First-principles data

Compound  Symmetry  Method  Result
Ga₃AlN₄  Pm  r2SCAN with independent particles and G0W0's gap  Abbe number Vd 34.4; spread in the absorption edge across light polarizations 0.07 eV; electronic contribution to the relative permittivity at the independent-particle level 4.52; maximum theoretical power conversion efficiency (PCE) of a solar absorber layer 500 nm thick 0.0 %; linear absorption coefficient at a wavelength of 589 nm 0.00 per μm
CuHg2Se3  Cc  r2SCAN, with independent particles  k (film, λ = 193 nm) 1.43; n (film, λ = 193 nm) 1.97